First-principles data

Ag1 Mn2 Ta3 (No. 123) was studied in rev-vdW-DF2, where its electronic density of states near the Fermi level (within about 0.2 eV) equals 0.680 states/eV per atom. C1 Ge4 Sn1 (No. 8) (-0.5% uniaxial strain along [001]) was studied in MS0, where its electronic density of states near the Fermi level (within about 0.2 eV) equals 0.090 states/eV per atom. Within r²SCAN, B19 Mg<sub>0.5</sub>Cd<sub>0.5</sub> is found to have an electronic density of states near the Fermi level (within about 0.2 eV) of 0.264 states/eV per atom, a Fermi-surface average of v<sub>F</sub> of 10.03 10⁵ m/s, a polycrystalline shear modulus in the Voigt-Reuss-Hill approximation of 24.59 GPa, a Young's modulus (Voigt–Reuss–Hill average) of 63.62 GPa, a ν (Hill average) of 0.294 and an aggregate compressional wave velocity V<sub>P</sub> of 3.931 km/s. Within HSE, tetragonal U<sub>3</sub>Si (+3.6% biaxial strain in the (100) plane) (remark: doubtful: the k-mesh, or the interpolation on it, may be too coarse) is found to have an electronic density of states near the Fermi level (within about 0.2 eV) of 1.082 states/eV per atom. Cu1 In1 Pd2 (No. 123) was studied in r²SCAN, where its electronic density of states near the Fermi level (within about 0.2 eV) equals 0.207 states/eV per atom and its Fermi-surface average of v<sub>F</sub> equals 6.291 10⁵ m/s. Nb2MoRu4Ag (P4/mmm) (-2% biaxial strain in the (001) plane) was studied in rMS-RPBEl, where its electronic density of states near the Fermi level (within about 0.2 eV) equals 0.798 states/eV per atom, its strain energy per atom equals 2.038 meV/atom and its avg. in-plane stress (+ = tension) equals -1.434 GPa. Within r²SCAN, CoPt3 (Pm-3m) (+1% uniaxial strain along [001]) is found to have an electronic density of states near the Fermi level (within about 0.2 eV) of 0.804 states/eV per atom, a Fermi-surface average of v<sub>F</sub> of 4.199 10⁵ m/s, a spin polarization near the Fermi level of -16.77 % and a largest atomic spin magnetic moment of 2.208 μ_B. Measurements on unstrained CoPt3 (Cu3Au type, Pm-3m) find an ordered moment of 1.64 μB (for Co, atomically ordered). GdNiIn2 (Cmcm) was studied in r²SCAN, where its electronic density of states near the Fermi level (within about 0.2 eV) equals 0.431 states/eV per atom, its spin polarization near the Fermi level equals -23.57 % and its largest atomic spin magnetic moment equals 6.910 μ_B.